Simulation summary

Crystal  Case  Theory  Remark  Result
HCl-mediated In–O bond scission in [In(OH)3–OSi(OH)3]⁻ (In silicate cluster model) in water  with 3 extra waters treated explicitly, 1 mol L⁻¹ preassembled etchant, metal first coordinates the incoming group  LC-ωPBE-D3(BJ)/SMD//B3LYP-D4  this method missed its lab check; the metal has fewer neighbors than in many solids, so may react far more easily than its film; the metal may hold too few waters; ωB97M-V's barriers on metals are below measured ones; forms with a further bridge, which can be much lower, were left out  Gibbs energy barrier at 25 °C (largest rise from the reactants or any minimum reached first) 21.8 kJ/mol; log10 of the Eyring rate per bond in s⁻¹ (25 °C, 1 mol/L of preassociated etchant) 9.0
cleavage of the B–O bond in the borosilicate glass model cluster B(OH)2–OSi(OH)3 by aqueous F⁻  no added explicit water, 1 mol L⁻¹ etchant, associative reaction path  ωB97M-V/SMD//B3LYP-D4  this method missed its lab check; with so few waters the barrier may be far off  Gibbs energy barrier at 25 °C (largest rise from the reactants or any minimum reached first) 82.4 kJ/mol; log10 of the Eyring rate per bond in s⁻¹ (25 °C, 1 mol/L of etchant) -1.6
the aqueous cleavage of the Ge-O bond of Ge(GeH3)2(OH)-OGeH3 (a cluster model of germanium's native oxide) by H3PO4  3 further explicit waters, etchant at 1 mol/L, associative path  ωB97M-V/C-PCM//B3LYP-D4  this method missed its lab check  Gibbs energy barrier at 25 °C (largest rise from the reactants or any minimum reached first) 68.6 kJ/mol; log10 of the Eyring rate per bond in s⁻¹ (25 °C, 1 mol/L of etchant) 0.8
breaking of the Zr-O bond in a cluster model of ZrO2, Zr(OH)F2-OZr(OH)3, on reaction with H3PO4 in the aqueous phase  3 further explicit waters, etchant at 1 mol/L, a second alternative to the lowest path found, a path on which the metal first binds the new group  PBE0-D3(BJ)/SMD//B3LYP-D4  this method missed its lab check; the metal has fewer neighbors than in many solids, so may react far more easily than its film; the metal may hold too few waters; ωB97M-V's barriers on metals are below measured ones; forms with a further bridge, which can be much lower, were left out  Gibbs energy barrier at 25 °C (largest rise from the reactants or any minimum reached first) 54.4 kJ/mol
the aqueous oxidation of the Si-Si bond of SiH2(SiH3)-SiH3 (a cluster model of silicon) by HO2⁻  6 further explicit waters, etchant at 1 mol/L, multistep oxidation  ωB97M-V/C-PCM//B3LYP-D4  this method missed its lab check  Gibbs energy barrier at 25 °C (largest rise from the reactants or any minimum reached first) 55.3 kJ/mol; log10 of the Eyring rate per bond in s⁻¹ (25 °C, 1 mol/L of etchant) 3.1
the aqueous cleavage of the Si-Si bond of SiH(SiH3)2-SiH3 (a cluster model of silicon) by water  1 further explicit water, in pure water, direct path with no adduct  LC-ωPBE-D3(BJ)/SMD//B3LYP-D4  this method missed its lab check; a structure keeps a stray imaginary mode  Gibbs energy barrier at 25 °C (largest rise from the reactants or any minimum reached first) 176.8 kJ/mol; log10 of the Eyring rate per bond in s⁻¹ (25 °C, in pure water) -18.2
the aqueous cleavage of the Nb-O bond of NbO(OH)2-ONbO(OH)2 (a cluster model of Nb2O5) by OH⁻  3 further explicit waters, etchant at 1 mol/L, hydrolysis  ωB97M-V/C-PCM//B3LYP-D4  this method missed its lab check; rough, as its top isn't a saddle; the metal has fewer neighbors than in many solids, so may react far more easily than its film; the metal may hold too few waters; ωB97M-V's barriers on metals are below measured ones; forms with a further bridge, which can be much lower, were left out  Gibbs energy barrier at 25 °C (largest rise from the reactants or any minimum reached first) 26.5 kJ/mol; log10 of the Eyring rate per bond in s⁻¹ (25 °C, 1 mol/L of etchant) 8.2
the aqueous cleavage of the Si-Ge bond of SiH2(GeH3)-GeH3 (a cluster model of SiGe) by F⁻  1 further explicit water, etchant at 1 mol/L, associative path  ωB97M-V/SMD//B3LYP-D4  this method missed its lab check; with so few waters the barrier may be far off; ωB97M-V's barriers for Ge and SiGe are far above those from measured etch rates  Gibbs energy barrier at 25 °C (largest rise from the reactants or any minimum reached first) 39.8 kJ/mol; log10 of the Eyring rate per bond in s⁻¹ (25 °C, 1 mol/L of etchant) 5.8; log10 of the second-order Eyring rate constant per bond in L mol⁻¹ s⁻¹ (25 °C, dilute limit) 5.8